Computed values

HSE06@PBE gives Ge3Si3N8 (C2) (+1.2% uniaxial strain along [100]) a theoretical Eg (direct) of 4.294 eV.
HSE06@PBE predicts that ordered Na0.5Li0.5TaSe3 (R3) has a theoretical Eg (direct) of 1.413 eV.